Crystal	System	Theory	Remark	ε∞ (mean)
tetragonal (P42/nmc) HfO2 with Y on 6.25% of the cation sites and Nb on 6.25% of the cation sites	stress-free, one quasi-random Hf28Y2Nb2O64 cell	DFT-LDA	not checked against measurements; the cell is held, and may deform if free	5.28
tetragonal P42/nmc ZrO2 with Lu and Nb substituting 12.5% and 12.5% of the cations, respectively	stress-free, one quasi-random Zr24Lu4Nb4O64 cell	r2SCAN+rVV10	not checked against measurements	5.10
monoclinic (P21/c) HfO2 with Al on 6.25% of the cation sites, Y on 6.25% of the cation sites and compensating vacancies on 3.12% of the O sites	stress-free, one quasi-random Hf28Al2Y2O62 cell	r2SCAN+rVV10	not checked against measurements	4.41
monoclinic P21/c Hf0.5Zr0.5O2 co-doped with Sc (6.25%) and Ta (6.25%) on the cation sublattice	stress-free, one quasi-random Hf14Zr14Sc2Ta2O64 cell	HSE06 hybrid DFT	not checked against measurements	4.42
tetragonal P42/nmc ZrO2 with Si and Ce substituting 6.25% and 6.25% of the cations, respectively	stress-free, one quasi-random Zr28Si2Ce2O64 cell	DFT (PBEsol)	not checked against measurements; the cell is held, and may deform if free	5.65
monoclinic (P21/c) Hf0.5Zr0.5O2 with Ga on 12.5% of the cation sites and Nb on 12.5% of the cation sites	stress-free, one quasi-random Hf12Zr12Ga4Nb4O64 cell	HSE06 hybrid DFT	not checked against measurements	4.51
HfO2:Gd,Ce (P21/c monoclinic), Gd on 12.5% and Ce on 6.25% of cation sites, compensating vacancies on 3.12% of O sites	stress-free, one quasi-random Hf26Gd4Ce2O62 cell	DFT (PBEsol)	not checked against measurements	4.97
tetragonal (P42/nmc) Hf0.5Zr0.5O2 with Al on 12.5% of the cation sites and F on 6.25% of the anion sites	stress-free, one quasi-random Hf14Zr14Al4O60F4 cell	r2SCAN meta-GGA	not checked against measurements; the tetragonal cell is distorted, and is tetragonal only on average	4.53
monoclinic P21/c ZrO2 co-doped with Mg (3.12%) and W (3.12%) on the cation sublattice	stress-free, one quasi-random Zr30MgWO64 cell	DFT-LDA	not checked against measurements	5.34
tetragonal (P42/nmc) Hf0.5Zr0.5O2 with Er on 6.25% of the cation sites and compensating vacancies on 1.56% of the O sites	clamped to the polar phase's (111) plane at 0% biaxial strain, in its own lowest orientation, one quasi-random Hf15Zr15Er2O63 cell	r2SCAN+rVV10	not checked against measurements	4.88
monoclinic P21/c Hf0.5Zr0.5O2 co-doped with Ga (9.38%) and V (9.38%) on the cation sublattice	stress-free, one quasi-random Hf13Zr13Ga3V3O64 cell	r2SCAN+rVV10	not checked against measurements	4.95
tetragonal (P42/nmc) Hf0.5Zr0.5O2 with Y on 12.5% of the cation sites and W on 6.25% of the cation sites	stress-free, one quasi-random Hf13Zr13Y4W2O64 cell	DFT (PBEsol)	not checked against measurements; the tetragonal cell is distorted, and is tetragonal only on average	5.31
tetragonal P42/nmc ZrO2 with La and Mo substituting 6.25% and 3.12% of the cations, respectively	stress-free, one quasi-random Zr29La2MoO64 cell	HSE06 hybrid DFT	not checked against measurements	4.73
P42/nmc tetragonal HfO2 containing 6.25% silicon on the metal sites	clamped to the polar phase's (111) plane at +2% biaxial strain, in its own lowest orientation, one quasi-random Hf30Si2O64 cell	DFT (PBEsol)	not checked against measurements; the tetragonal cell is distorted, and is tetragonal only on average	5.00
tetragonal (P42/nmc) ZrO2 with Nd on 6.25% of the cation sites and compensating vacancies on 1.56% of the O sites	clamped to the polar phase's (111) plane at 0% biaxial strain, in its own lowest orientation, one quasi-random Zr30Nd2O63 cell	DFT (PBEsol)	not checked against measurements; the tetragonal cell is distorted, and is tetragonal only on average	5.49
polar orthorhombic (Pca21) HfO2 with Ba on 9.38% of the cation sites and compensating vacancies on 4.69% of the O sites	stress-free, one quasi-random Hf29Ba3O61 cell	DFT (PBEsol)	not checked against measurements; a more distorted form of the stress-free polar phase is lower	5.06
t-Hf0.5Zr0.5O2 (P42/nmc)	clamped to the polar phase's (011) plane at +1% biaxial strain, in its own lowest orientation, one quasi-random Hf16Zr16O64 cell	r2SCAN meta-GGA	not checked against measurements	4.85
monoclinic (P21/c) HfO2 with Te on 6.25% of the cation sites	stress-free, one quasi-random Hf30Te2O64 cell	HSE06 hybrid DFT	not checked against measurements	4.36
polar orthorhombic (Pca21) Hf0.5Zr0.5O2 with La on 6.25% of the cation sites, Ce on 3.12% of the cation sites and compensating vacancies on 1.56% of the O sites	stress-free, one quasi-random Zr15Hf14La2CeO63 cell	DFT-LDA	not checked against measurements	5.39
monoclinic P21/c HfO2 co-doped with Al (6.25%) and Ta (6.25%) on the cation sublattice	stress-free, one quasi-random Hf28Al2Ta2O64 cell	DFT (PBEsol)	not checked against measurements	4.96
tetragonal ZrO2 (P42/nmc) with cation sites 3.12% occupied by Si and O sites 1.56% vacant, uncompensated	stress-free, one quasi-random Zr31SiO63 cell	r2SCAN+rVV10	not checked against measurements	5.26
Hf0.5Zr0.5O2 in the tetragonal P42/nmc structure with Ga replacing 6.25% of the cations, charge-balanced by vacancies on 1.56% of the O sites	clamped to the polar phase's (111) plane at +3% biaxial strain, in its own lowest orientation, one quasi-random Hf15Zr15Ga2O63 cell	DFT-LDA	not checked against measurements; the tetragonal cell is distorted, and is tetragonal only on average	5.22
polar orthorhombic (Pca21) HfO2 with Mn on 3.12% of the cation sites and compensating vacancies on 1.56% of the O sites	stress-free, one quasi-random Hf31MnO63 cell	DFT (PBEsol)	not checked against measurements	5.15
ZrO2 in the tetragonal P42/nmc structure with Ga replacing 6.25% of the cations, charge-balanced by vacancies on 1.56% of the O sites	clamped to the polar phase's (111) plane at +1% biaxial strain, in its own lowest orientation, one quasi-random Zr30Ga2O63 cell	r2SCAN+rVV10	not checked against measurements	5.01
zirconium-doped tetragonal HfO2 (P42/nmc) at 25% cation substitution, dopants stacked in consecutive adjacent cation planes normal to the polar structure's c axis	stress-free, Hf24Zr8O64 cell	r2SCAN meta-GGA	not checked against measurements	4.82
Hf0.5Zr0.5O2 in the tetragonal P42/nmc structure with Cr replacing 12.5% of the cations, charge-balanced by vacancies on 3.12% of the O sites	stress-free, one quasi-random Hf14Zr14Cr4O62 cell	r2SCAN meta-GGA	not checked against measurements; the tetragonal cell is distorted, and is tetragonal only on average	4.98
monoclinic (P21/c) HfO2 with Y on 12.5% of the cation sites and compensating vacancies on 3.12% of the O sites, with the dopants filling adjacent cation planes in turn, normal to the polar phase's c axis	stress-free, Hf28Y4O62 cell	HSE06 hybrid DFT	not checked against measurements	4.16
tetragonal (P42/nmc) HfO2 with Sr on 3.12% of the cation sites and compensating vacancies on 1.56% of the O sites	stress-free, one quasi-random Hf31SrO63 cell	r2SCAN+rVV10	not checked against measurements; the tetragonal cell is distorted, and is tetragonal only on average; the atoms moved further after the cell was relaxed, which leaves some stress	4.68
tetragonal (P42/nmc) ZrO2 with La on 6.25% of the cation sites and compensating vacancies on 1.56% of the O sites	clamped to the polar phase's (111) plane at +2% biaxial strain, in its own lowest orientation, one quasi-random Zr30La2O63 cell	DFT-LDA	not checked against measurements; the tetragonal cell is distorted, and is tetragonal only on average	5.46
HfO2 in the tetragonal P42/nmc structure with Al replacing 12.5% of the cations, charge-balanced by vacancies on 3.12% of the O sites	clamped to the polar phase's (001) plane at -2% biaxial strain, in its own lowest orientation, one quasi-random Hf28Al4O62 cell	r2SCAN+rVV10	not checked against measurements; the tetragonal cell is distorted, and is tetragonal only on average	4.47
tetragonal P42/nmc HfO2 with In and Ta substituting 3.12% and 3.12% of the cations, respectively	stress-free, one quasi-random Hf30InTaO64 cell	DFT-LDA	not checked against measurements; the cell is held, and may deform if free	5.24
tetragonal (P42/nmc) ZrO2 with Al on 12.5% of the cation sites and W on 6.25% of the cation sites	stress-free, one quasi-random Zr26Al4W2O64 cell	r2SCAN meta-GGA	not checked against measurements; the tetragonal cell is distorted, and is tetragonal only on average	4.90